Computed values

According to r²SCAN, ZrCuSiAs-type MnLaAsO (P4/nmm) has a free path beyond which half of the heat is carried at 300 K by the Boltzmann equation in r2SCAN of 41.1 nm and a share of the heat-carrying phonons' scattering that is by four-phonon collisions at 300 K by the Boltzmann equation in r2SCAN of 6.5 %.

At the r²SCAN level, MnAsO4 (P21/c) shows a free path beyond which half of the heat is carried at 300 K by the Boltzmann equation in r2SCAN of 16.0 nm and a share of the heat-carrying phonons' scattering that is by four-phonon collisions at 300 K by the Boltzmann equation in r2SCAN of 15.2 %.

At the r²SCAN level, Al2Ti4CO (P-3m1) shows a free path beyond which half of the heat is carried at 300 K by the Boltzmann equation in r2SCAN of 33.9 nm and a share of the heat-carrying phonons' scattering that is by four-phonon collisions at 300 K by the Boltzmann equation in r2SCAN of 9.3 %.

At the r²SCAN level, Mn2RaP2 (I4/mmm) shows a free path beyond which half of the heat is carried at 300 K by the Boltzmann equation in r2SCAN of 31.7 nm and a share of the heat-carrying phonons' scattering that is by four-phonon collisions at 300 K by the Boltzmann equation in r2SCAN of 9.5 %.

According to r²SCAN, CuMgSb (Pnma) has a free path beyond which half of the heat is carried at 300 K by the Boltzmann equation in r2SCAN of 5.7 nm and a share of the heat-carrying phonons' scattering that is by four-phonon collisions at 300 K by the Boltzmann equation in r2SCAN of 21.0 %.

At the r²SCAN level, Cu3Te2S (Cmcm) shows a free path beyond which half of the heat is carried at 300 K by the Boltzmann equation in r2SCAN of 19.5 nm and a share of the heat-carrying phonons' scattering that is by four-phonon collisions at 300 K by the Boltzmann equation in r2SCAN of 19.8 %.

According to r²SCAN, Ga3FeCs4S8 (P1) has a free path beyond which half of the heat is carried at 300 K by the Boltzmann equation in r2SCAN of 7.9 nm and a share of the heat-carrying phonons' scattering that is by four-phonon collisions at 300 K by the Boltzmann equation in r2SCAN of 18.0 %.

According to r²SCAN, NaGdTi2O6 (Pmn21) has a free path beyond which half of the heat is carried at 300 K by the Boltzmann equation in r2SCAN of 22.7 nm and a share of the heat-carrying phonons' scattering that is by four-phonon collisions at 300 K by the Boltzmann equation in r2SCAN of 6.8 %.

At the r²SCAN level, PtTe (P42/mmc) shows a free path beyond which half of the heat is carried at 300 K by the Boltzmann equation in r2SCAN of 102.8 nm and a share of the heat-carrying phonons' scattering that is by four-phonon collisions at 300 K by the Boltzmann equation in r2SCAN of 9.1 %.

According to r²SCAN+rVV10, ordered CdSnSb1.5P0.5 (C2) has a free path beyond which half of the heat is carried at 300 K by the Boltzmann equation in r2SCAN of 154.6 nm and a share of the heat-carrying phonons' scattering that is by four-phonon collisions in r2SCAN with dispersion forces at 300 K of 15.9 %.

At the r²SCAN+rVV10 level, SnBi2Te4 (R-3m) shows a free path beyond which half of the heat is carried at 300 K by the Boltzmann equation in r2SCAN of 13.5 nm and a share of the heat-carrying phonons' scattering that is by four-phonon collisions at 300 K by the Boltzmann equation in r2SCAN of 10.0 %.

At the r²SCAN level, MnH6C2P2O6 (P-1) shows a free path beyond which half of the heat is carried at 300 K by the Boltzmann equation in r2SCAN of 20.7 nm and a share of the heat-carrying phonons' scattering that is by four-phonon collisions at 300 K by the Boltzmann equation in r2SCAN of 23.6 %.

At the r²SCAN level, Pt2HgS3 (P-3m1) shows a free path beyond which half of the heat is carried at 300 K by the Boltzmann equation in r2SCAN of 35.1 nm, a share of the heat-carrying phonons' scattering that is by four-phonon collisions at 300 K by the Boltzmann equation in r2SCAN of 7.7 % and a rise in the lattice thermal conductivity in r2SCAN at 300 K with one isotope of each element of 0.9 %.

At the r²SCAN+rVV10 level, CdSnGeAsP (P1) shows a free path beyond which half of the heat is carried at 300 K by the Boltzmann equation in r2SCAN of 38.4 nm and a share of the heat-carrying phonons' scattering that is by four-phonon collisions in r2SCAN with dispersion forces at 300 K of 14.7 %.

At the r²SCAN+rVV10 level, Bi8Te3 (R-3m) shows a free path beyond which half of the heat is carried at 300 K by the Boltzmann equation in r2SCAN of 16.8 nm and a share of the heat-carrying phonons' scattering that is by four-phonon collisions at 300 K by the Boltzmann equation in r2SCAN of 22.6 %.

At the r²SCAN+rVV10 level, Sn3Te4 (R-3m) shows a free path beyond which half of the heat is carried at 300 K by the Boltzmann equation in r2SCAN of 18.4 nm.

At the r²SCAN+rVV10 level, PtHf6C4 (Cmcm) shows a free path beyond which half of the heat is carried at 300 K by the Boltzmann equation in r2SCAN of 50.5 nm, a share of the heat-carrying phonons' scattering that is by four-phonon collisions at 300 K by the Boltzmann equation in r2SCAN of 4.7 % and a rise in the lattice thermal conductivity in r2SCAN with dispersion forces at 300 K with one isotope of each element of 5.73 %.

According to r²SCAN, indium beta-alumina (Al11InO17) has a free path beyond which half of the heat is carried at 300 K by the Boltzmann equation in r2SCAN of 16.3 nm and a share of the heat-carrying phonons' scattering that is by four-phonon collisions at 300 K by the Boltzmann equation in r2SCAN of 12.0 %.

According to r²SCAN, Cr2HgO4 (Fd-3m) has a free path beyond which half of the heat is carried at 300 K by the Boltzmann equation in r2SCAN of 14.0 nm and a share of the heat-carrying phonons' scattering that is by four-phonon collisions at 300 K by the Boltzmann equation in r2SCAN of 9.0 %.

At the r²SCAN level, Ta7BiO19 (P-6c2) shows a free path beyond which half of the heat is carried at 300 K by the Boltzmann equation in r2SCAN of 2.8 nm and a share of the heat-carrying phonons' scattering that is by four-phonon collisions at 300 K by the Boltzmann equation in r2SCAN of 18.4 %.

At the r²SCAN level, RuZnO4 (P2/c) shows a free path beyond which half of the heat is carried at 300 K by the Boltzmann equation in r2SCAN of 17.2 nm, a share of the heat-carrying phonons' scattering that is by four-phonon collisions at 300 K by the Boltzmann equation in r2SCAN of 6.5 % and a share of the lattice thermal conductivity in r2SCAN at 300 K that is left in grains of 50 nm of 68.1 %.

At the r²SCAN level, VHfO4 (C2/m) shows a free path beyond which half of the heat is carried at 300 K by the Boltzmann equation in r2SCAN of 46.0 nm and a share of the heat-carrying phonons' scattering that is by four-phonon collisions at 300 K by the Boltzmann equation in r2SCAN of 8.7 %.

At the r²SCAN+rVV10 level, SnSc2Te4 (C2/m) shows a free path beyond which half of the heat is carried at 300 K by the Boltzmann equation in r2SCAN of 15.8 nm and a share of the heat-carrying phonons' scattering that is by four-phonon collisions at 300 K by the Boltzmann equation in r2SCAN of 9.0 %.

According to r²SCAN, CrYB4 (Pbam) has a free path beyond which half of the heat is carried at 300 K by the Boltzmann equation in r2SCAN of 264.8 nm and a share of the heat-carrying phonons' scattering that is by four-phonon collisions at 300 K by the Boltzmann equation in r2SCAN of 1.0 %.

At the r²SCAN level, SrCrReO6 (P312) shows a free path beyond which half of the heat is carried at 300 K by the Boltzmann equation in r2SCAN of 22.1 nm and a share of the heat-carrying phonons' scattering that is by four-phonon collisions at 300 K by the Boltzmann equation in r2SCAN of 6.4 %.

At the r²SCAN level, TaMg2La3O9 (P21/c) shows a free path beyond which half of the heat is carried at 300 K by the Boltzmann equation in r2SCAN of 38.6 nm, a mean lattice thermal conductivity with one isotope of each element at 300 K by the Boltzmann equation in r2SCAN of 2.84 W/(m K) and a share of the heat-carrying phonons' scattering that is by four-phonon collisions at 300 K by the Boltzmann equation in r2SCAN of 4.2 %.